Computed values

cubic Sr3SnO (110) on a γ-Sr2GeSe4 (010) substrate | r2SCAN+rVV10 with HSE06 band edges (remark: this method failed a lab check: a barrier's change between two metals on one substrate) | Schottky barrier to the conduction band: 1.16 eV | Schottky barrier to the valence band: 1.47 eV
face-centered cubic Au (111) on a rhombohedral KPrTe2 (10-14) substrate, fit 3 | r2SCAN+rVV10 with HSE06 band edges (remark: this method failed a lab check: a barrier's change between two metals on one substrate; 4f levels left out) | Schottky barrier to the conduction band: 0.854 eV | Schottky barrier to the valence band: 0.747 eV
Pm-3m TiRu(110) on F-43m GaP(110) | r2SCAN+rVV10 with HSE06 band edges (remark: this method failed a lab check: a barrier's change between two metals on one substrate) | Schottky barrier to the conduction band: 1.03 eV | Schottky barrier to the valence band: 1.18 eV
rhombohedral Bi4Se3 (0001) on a monoclinic XeF3 (10-1) substrate | r2SCAN+rVV10 with HSE06 band edges (remark: this method failed a lab check: a barrier's change between two metals on one substrate) | Schottky barrier to the conduction band: 0.296 eV | Schottky barrier to the valence band: 3.93 eV
P63/mmc RhTe(10-10) on Cm ScAl3N4(010) [wurtzite (11-20)] | r2SCAN+rVV10 with HSE06 band edges (remark: this method failed a lab check: a barrier's change between two metals on one substrate) | Schottky barrier to the conduction band: 2.66 eV | Schottky barrier to the valence band: 2.38 eV
P6/mmm YSi2(10-10) on Fm-3m NdN(100) | r2SCAN+rVV10 with HSE06 band edges (remark: this method failed a lab check: a barrier's change between two metals on one substrate; 4f levels left out) | Schottky barrier to the conduction band: -0.263 eV | Schottky barrier to the valence band: 0.758 eV
TiN(001) on SiO2(100) (rutile structure) | r2SCAN+rVV10 with HSE06 band edges | Schottky barrier to the conduction band: 1.54 eV
TiN(001) on ZrO2(111) (baddeleyite structure) | r2SCAN+rVV10 with HSE06 band edges | Schottky barrier to the conduction band: 0.696 eV [experiment: TiN on ZrO2: Schottky barrier for electrons = 2 eV (film, in ZrO2/SrO/ZrO2 capacitor stack, approximate, internal photoemission)]
Pm-3m NbIr3(100) on P-3m1 ZrSe2(0001) | r2SCAN+rVV10 with HSE06 band edges (remark: this method failed a lab check: a barrier's change between two metals on one substrate) | Schottky barrier to the conduction band: 0.149 eV | Schottky barrier to the valence band: 0.696 eV
Au (111) deposited on Y2SiO5 (001) (X2 oxyorthosilicate structure) | r2SCAN+rVV10 with HSE06 band edges | Schottky barrier to the conduction band: 4.24 eV
Cu (001) deposited on HfO2 (−111) (baddeleyite structure) | r2SCAN+rVV10 with HSE06 band edges | Schottky barrier to the conduction band: 1.94 eV
monoclinic CoGe (100) on an ε-ZnO2H2 (001) substrate | r2SCAN+rVV10 with HSE06 band edges (remark: this method failed a lab check: a barrier's change between two metals on one substrate) | Schottky barrier to the conduction band: 1.88 eV | Schottky barrier to the valence band: 3.05 eV
I4/mmm NbPd3(001) on F-43m LiZnP(110) | r2SCAN+rVV10 with HSE06 band edges (remark: this method failed a lab check: a barrier's change between two metals on one substrate) | Schottky barrier to the conduction band: 0.765 eV | Schottky barrier to the valence band: 1.09 eV
monolayer PdSe2 on Ti2CCl2 | r2SCAN+rVV10 with HSE06 band edges (remark: this method failed a lab check: a barrier's change between two contacts, against spectra) | Schottky barrier to the conduction band: 0.988 eV | Schottky barrier to the valence band: 1.26 eV
tetragonal NbP (101) on a monoclinic BaBiO3 (10-1) substrate | r2SCAN+rVV10 with HSE06 band edges (remark: this method failed a lab check: a barrier's change between two metals on one substrate) | Schottky barrier to the conduction band: -0.202 eV | Schottky barrier to the valence band: 0.790 eV
cubic RhSi (100) on a cubic KBr (100) substrate | r2SCAN+rVV10 with HSE06 band edges (remark: this method failed a lab check: a barrier's change between two metals on one substrate) | Schottky barrier to the conduction band: 2.07 eV | Schottky barrier to the valence band: 3.45 eV